vacancy-compensated Pr-doped Pca2₁ ZrO<sub>2</sub>, Pr on 12.5% of cation sites and vacancies on 3.12% of O sites, zero external stress, random alloy modelled by one Zr<sub>28</sub>Pr<sub>4</sub>O<sub>62</sub> SQS; r2SCAN+rVV10 (remark: the polar phase is strongly distorted); average transverse effective charge Z*<sub>T</sub> of Pr: 4.16 e; average transverse effective charge Z*<sub>T</sub> of Zr: 5.34 e; average transverse effective charge Z*<sub>T</sub> of O: -2.68 e